Calculated properties

Cu2GeSTe2 in Imm2 | PET-OMat-S (machine-learned potential) | shear modulus (Hill average): 21.86 GPa | Young's modulus (Hill average): 57.94 GPa | Poisson's ratio (Hill average): 0.325 | longitudinal speed of sound in a polycrystal: 3.905 km/s | transverse speed of sound in a polycrystal: 1.988 km/s | elastic Debye temperature: 228.8 K
In5As4Sb in I-4m2 | PET-OMAD-S+D3(BJ) (machine-learned potential) | shear modulus (Hill average): 23.98 GPa | Young's modulus (Hill average): 63.06 GPa | elastic constant C11: 94.12 GPa | elastic constant C12: 29.59 GPa | elastic constant C13: 46.79 GPa | elastic constant C33: 76.36 GPa
Li2ScBO4 in I-4 | DFT-PBEsol | shear modulus (Hill average): 41.81 GPa | Young's modulus (Hill average): 110.2 GPa | elastic constant C11: 151.7 GPa | elastic constant C12: 56.23 GPa | elastic constant C13: 90.21 GPa
NiPdIn4 in P4/mmm | PET-OMat-S (machine-learned potential) | shear modulus (Hill average): 26.28 GPa | Young's modulus (Hill average): 70.40 GPa | elastic constant C11: 107.9 GPa | elastic constant C12: 55.40 GPa | elastic constant C13: 56.25 GPa | elastic constant C33: 106.8 GPa
Sr2TiPbO6 in C2/m | DFT-PBEsol | shear modulus (Hill average): 62.14 GPa | Young's modulus (Hill average): 163.7 GPa | Poisson's ratio (Hill average): 0.317 | longitudinal speed of sound in a polycrystal: 5.907 km/s | transverse speed of sound in a polycrystal: 3.059 km/s
ZrFeCo4 in F-43m | MACE-MPA-0 (machine-learned potential) | shear modulus (Hill average): 64.27 GPa | Young's modulus (Hill average): 173.5 GPa | elastic constant C11: 265.8 GPa | elastic constant C12: 155.9 GPa | elastic constant C44: 71.36 GPa | highest zone-centre vibration of the computed cell: 340.7 cm⁻¹
Ni2CuMg3 in P-3m1 | PET-OMat-S (machine-learned potential) | shear modulus (Hill average): 29.97 GPa | Young's modulus (Hill average): 80.34 GPa | elastic constant C11: 152.4 GPa | elastic constant C12: 59.12 GPa | elastic constant C13: 40.29 GPa | elastic constant C33: 170.2 GPa
cubic TiS2 | PET-OMAD-S (machine-learned potential) | shear modulus (Hill average): 28.50 GPa | Young's modulus (Hill average): 71.67 GPa | elastic constant C11: 76.19 GPa | elastic constant C12: 35.71 GPa | elastic constant C44: 35.85 GPa | Poisson's ratio (Hill average): 0.257
CsKRbLaI6 in R3 | SevenNet-0 (machine-learned potential) | shear modulus (Hill average): 1.44 GPa | Young's modulus (Hill average): 4.07 GPa | elastic constant C11: 8.93 GPa | elastic constant C12: 6.51 GPa | elastic constant C13: 6.62 GPa | elastic constant C33: 8.44 GPa
Sr2Li2SiGe in P4mm | MACE-MPA-0 (machine-learned potential) | shear modulus (Hill average): 15.37 GPa | Young's modulus (Hill average): 38.57 GPa | elastic constant C11: 44.93 GPa | elastic constant C12: 14.41 GPa | elastic constant C13: 20.43 GPa | elastic constant C33: 35.65 GPa
ordered Si0.5Ge0.5BiSe3 in P31m | PET-OMat-S+D3(BJ) (machine-learned potential) | shear modulus (Hill average): 12.48 GPa | Young's modulus (Hill average): 32.15 GPa | highest zone-centre vibration of the computed cell: 432.7 cm⁻¹ | energy of mixing from SiBiSe3 and GeBiSe3 in the P-31m structure: 0.264 meV/atom | Poisson's ratio (Hill average): 0.288
Ba4SrN2S2 in C2/m | SevenNet-0+D3(BJ) (machine-learned potential) | shear modulus (Hill average): 14.16 GPa | Young's modulus (Hill average): 37.48 GPa | highest zone-centre vibration of the computed cell: 291.0 cm⁻¹ | energy of mixing from Sr5N2S2 and Ba5N2S2 in the C2/m structure: 17.4 meV/atom | Poisson's ratio (Hill average): 0.323 | longitudinal speed of sound in a polycrystal: 3.443 km/s
Sr2Ag2AsPO8 in Amm2 | Hartree-Fock | shear modulus (Hill average): 32.04 GPa | Young's modulus (Hill average): 83.87 GPa | highest zone-centre vibration of the computed cell: 1139 cm⁻¹ | energy of mixing from SrAgAsO4 and SrAgPO4 in the Cmcm structure: 4.284 meV/atom | Poisson's ratio (Hill average): 0.309 | longitudinal speed of sound in a polycrystal: 4.917 km/s
YSc2S3 in P-3m1 | PET-OMat-S (machine-learned potential) | shear modulus (Hill average): 38.03 GPa | Young's modulus (Hill average): 100.8 GPa | elastic constant C11: 144.6 GPa | elastic constant C12: 59.03 GPa | elastic constant C13: 83.97 GPa | elastic constant C33: 121.1 GPa
LiCd2InTeSe3 in Cm | PET-MAD-S 1.6+D3(BJ) (machine-learned potential) | shear modulus (Hill average): 14.27 GPa | Young's modulus (Hill average): 38.13 GPa | highest zone-centre vibration of the computed cell: 350.8 cm⁻¹ | energy of mixing from LiCd2InTe4 and LiCd2InSe4 in the I-42m structure: 8.021 meV/atom | Poisson's ratio (Hill average): 0.336 | longitudinal speed of sound in a polycrystal: 3.338 km/s
Mn5Si in Cmmm | PET-OMat-S (machine-learned potential) | shear modulus (Hill average): 88.37 GPa | Young's modulus (Hill average): 227.7 GPa | Poisson's ratio (Hill average): 0.288 | longitudinal speed of sound in a polycrystal: 6.244 km/s | transverse speed of sound in a polycrystal: 3.405 km/s | elastic Debye temperature: 508.5 K
Ga5As4Sb in Imm2 | PET-OMAD-S (machine-learned potential) | shear modulus (Hill average): 36.21 GPa | Young's modulus (Hill average): 90.42 GPa | Poisson's ratio (Hill average): 0.248 | Vickers hardness (empirical estimate): 5.468 GPa | longitudinal speed of sound in a polycrystal: 4.486 km/s | transverse speed of sound in a polycrystal: 2.595 km/s
ZnInGaTe4 in I-4 | MACE-MPA-0 (machine-learned potential) | shear modulus (Hill average): 16.20 GPa | Young's modulus (Hill average): 41.33 GPa | elastic constant C11: 42.26 GPa | elastic constant C12: 24.70 GPa | elastic constant C13: 24.00 GPa | elastic constant C33: 46.35 GPa
MgScNi in I4mm | PET-OMat-S (machine-learned potential) | shear modulus (Hill average): 29.32 GPa | Young's modulus (Hill average): 75.75 GPa | elastic constant C11: 107.1 GPa | elastic constant C12: 46.32 GPa | elastic constant C13: 51.21 GPa | elastic constant C33: 60.06 GPa
ordered CdSiP1.5Sb0.5 in C2 | MACE-MPA-0 (machine-learned potential) | shear modulus (Hill average): 23.80 GPa | Young's modulus (Hill average): 63.80 GPa | Poisson's ratio (Hill average): 0.340 | longitudinal speed of sound in a polycrystal: 4.770 km/s | transverse speed of sound in a polycrystal: 2.347 km/s | elastic Debye temperature: 272.7 K
Hf2GeS4Se2 in Cm | SevenNet-0+D3(BJ) (machine-learned potential) | shear modulus (Hill average): 19.62 GPa | Young's modulus (Hill average): 49.29 GPa | Poisson's ratio (Hill average): 0.256
Ba2SrCaAg in P4/mmm | PET-OMat-S (machine-learned potential) | shear modulus (Hill average): 7.26 GPa | Young's modulus (Hill average): 18.57 GPa | elastic constant C11: 29.26 GPa | elastic constant C12: 2.64 GPa | elastic constant C13: 8.87 GPa | elastic constant C33: 26.52 GPa
MgGeBi2 in I-42d | N12 | shear modulus (Hill average): 12.07 GPa | Young's modulus (Hill average): 32.36 GPa | elastic constant C11: 45.71 GPa | elastic constant C12: 28.92 GPa | elastic constant C13: 28.45 GPa | elastic constant C33: 41.68 GPa
CoAlSi in P21/m | SevenNet-0 (machine-learned potential) | shear modulus (Hill average): 35.62 GPa | Young's modulus (Hill average): 96.74 GPa | Poisson's ratio (Hill average): 0.358 | longitudinal speed of sound in a polycrystal: 5.896 km/s | transverse speed of sound in a polycrystal: 2.773 km/s | elastic Debye temperature: 389.1 K
Sr3PdAs4 in Immm | MACE-MPA-0 (machine-learned potential) | shear modulus (Hill average): 24.14 GPa | Young's modulus (Hill average): 61.49 GPa | Poisson's ratio (Hill average): 0.274 | longitudinal speed of sound in a polycrystal: 3.912 km/s | transverse speed of sound in a polycrystal: 2.184 km/s | elastic Debye temperature: 240.0 K
Pb2SnSe3 in P-3m1 | DFT-PBEsol | shear modulus (Hill average): 30.96 GPa | Young's modulus (Hill average): 77.97 GPa | elastic constant C11: 93.30 GPa | elastic constant C12: 26.36 GPa | elastic constant C13: 42.04 GPa | elastic constant C33: 78.24 GPa
Ba2PdCuAl6 in R-3m | PET-OMat-S (machine-learned potential) | shear modulus (Hill average): 26.30 GPa | Young's modulus (Hill average): 69.03 GPa | elastic constant C11: 107.1 GPa | elastic constant C12: 51.10 GPa | elastic constant C13: 31.28 GPa | elastic constant C33: 111.8 GPa
Pb6S2Se3Te in C2/m | PET-OMat-S (machine-learned potential) | shear modulus (Hill average): 20.33 GPa | Young's modulus (Hill average): 51.92 GPa | Poisson's ratio (Hill average): 0.277 | longitudinal speed of sound in a polycrystal: 2.924 km/s | transverse speed of sound in a polycrystal: 1.623 km/s | elastic Debye temperature: 173.3 K
Bi3SbS4Te2 in Cm | PET-OMAD-S+D3(BJ) (machine-learned potential) | shear modulus (Hill average): 23.41 GPa | Young's modulus (Hill average): 60.35 GPa | highest zone-centre vibration of the computed cell: 247.2 cm⁻¹ | Poisson's ratio (Hill average): 0.289
CsCN in Pmmn | PET-MAD-S 1.6+D3(BJ) (machine-learned potential) | shear modulus (Hill average): 4.85 GPa | Young's modulus (Hill average): 12.99 GPa | Poisson's ratio (Hill average): 0.340 | longitudinal speed of sound in a polycrystal: 2.628 km/s | transverse speed of sound in a polycrystal: 1.293 km/s | elastic Debye temperature: 138.6 K
NiAg2Zn3 in P4/mmm | SevenNet-0 (machine-learned potential) | shear modulus (Hill average): 15.13 GPa | Young's modulus (Hill average): 43.23 GPa | elastic constant C11: 122.5 GPa | elastic constant C12: 88.98 GPa | elastic constant C13: 95.09 GPa | elastic constant C33: 108.5 GPa
V2W in C2/m | SevenNet-l3i5 (machine-learned potential) | shear modulus (Hill average): 41.16 GPa | Young's modulus (Hill average): 116.5 GPa | Poisson's ratio (Hill average): 0.415 | longitudinal speed of sound in a polycrystal: 5.055 km/s | transverse speed of sound in a polycrystal: 1.929 km/s | elastic Debye temperature: 268.4 K